Computed values

ZnGaInO₄ in P2/m, No. 10, oxygen interstitial (Oᵢ), Ga and Zn ordered in rows, charge +1, spin 1/2, about Cs symmetry, nucleus: In with 6 O at 2.16 to 2.24 Å, 4.64 Å from the atom with the most spin; DD-PBE0 on HSE06 geometries (remark: the state is in doubt; the isotropic part lacks core polarization); isotropic part of the ¹¹⁵In hyperfine interaction: -9.91 MHz; b(¹¹⁵In) (A∥ = a + 2b): 0.20 MHz
a-In–Ga–Zn–O with cation ratio In:Ga:Zn = 2:2:1, O atom (bonded to 1 In and 2 Ga at 1.87 to 2.22 Å), pristine structure from quench run 8; LAK on r2SCAN geometries (remark: such values missed their lab check; a learned potential made the glass); ¹⁷O quadrupolar coupling constant C_Q: 6.19 MHz
AlN, beryllium–vacancy defect pair (BeAl–VAl), N↑ − N↓ equivalent to 0 μB at q = -2 and 1 μB at q = -3; HISS (remark: the spin is unsure; may be a broken-symmetry spin state; the pair isn't bound at some charges; from an extrapolated curve; such barriers missed their lab check, and real ones can be far lower); classical hole capture barrier at charge -3 from the configuration coordinate diagram: 1.94 eV
amorphous SiO₂ with 4.1 OH/nm², reaction Ru(tmm)(CO)3 → Ru(tmm)(CO)2* + CO (Ru(tmm)(CO)3 = tricarbonyl(trimethylenemethane)ruthenium) at a full inhibitor layer of butanoic acid (bound by nPrCOOH + OH* → C4H7O2* + H2O; 3.4 per nm²), surface cell area 1.45 nm², p = 10 Pa; transition-state theory on r2SCAN+rVV10 (remark: not checked against measurements; one patch of a glass that a learned potential made; the separated products may be too high; the slab has a lower form; with estimated vibrations); activation energy from the local Arrhenius slope for gaseous product desorption at 250 °C: 0.27 eV; log10 A (s⁻¹) for desorption of the gaseous product at 250 °C: 15.1; 250 °C desorption rate constant of the gaseous product, as log10(k/s⁻¹): 12.6